Lu3Rh2Pt [P4/mmm] by MS-PBEl => volume per atom 19.0 A^3/atom
Pd3NiSn2Sb6 [R-3] by MACE-MPA-0 (machine-learned potential) => volume per atom 23.0 A^3/atom
Mn2Ni9Sb [P4/mmm] by SevenNet-0 (machine-learned potential) => volume per atom 11.8 A^3/atom
RuPd5 [C2/m, monoclinic], +1.6% uniaxial strain along [100] by DFT (PBEsol) => volume per atom 14.4 A^3/atom